Simulation summary

Compound; Case; Theory; Remark; Result
H-covered Si(001)-2×1 with rebonded SB steps; "reaction SiCl4(g) + H* → SiCl3* + HCl(g) (exchange with a surface group; the two bonds swap partners) at a surface Si atom that is rebonded to a step, 4.73 nm² cell"; RPBE//r2SCAN+rVV10; not checked against measurements; "pre-reaction adsorption energy, negative when bound 0.26 eV; energy of the separated products relative to the separated reactants 0.75 eV; reaction energy from separated reactants to adsorbed products, before desorption 0.96 eV; E_des (product) -0.21 eV"
SiO2(101) surface (α-cristobalite) bearing 4.9 OH/nm² as single silanols; reaction O-H* + Hf(MeCp)2Me(OMe) → O-Hf(MeCp)Me(OMe)* + MeCpH (first ligand exchange), 1.63 nm² slab cell; RPBE//r2SCAN+rVV10; not checked against measurements; "pre-reaction adsorption energy, negative when bound 0.27 eV; energy of the separated products relative to the separated reactants -0.46 eV; ΔE_rxn from the separated reactants to the separated products, at the most favourable site found -0.70 eV; reaction energy from separated reactants to adsorbed products, before desorption 0.74 eV; E_des (product) -1.20 eV"
otherwise hydrogen-terminated Ge(001) 2x1 surface; reaction PH3(g) → PH2* + H* (dissociative adsorption) at the two atoms of one dimer (bare Ge and bare Ge), 2.56 nm² slab cell; HSE06-D3(BJ)//r2SCAN+rVV10; not checked against measurements; "pre-reaction adsorption energy, negative when bound -1.07 eV; reaction energy ΔE, separated reactants → product -1.80 eV"
Si0.5Ge0.5(100)-(2×1) with its dimer atoms each bearing one Cl; "etch step (*Ge)(*Si)SiCl2 + Cl(g) → (*Si)SiCl3 + *Ge• (Cl• breaking the Si-Ge back bond, from the Si side; once the site has reacted with 1 Cl2), lateral cell area of 1.22 nm²"; rev-vdW-DF2//r2SCAN+rVV10; "not checked against measurements; includes the strain of a crowded layer; one random arrangement of the alloy; without the halogen atom's spin-orbit coupling"; binding energy of the reactant on the surface before reaction (negative if bound) -0.49 eV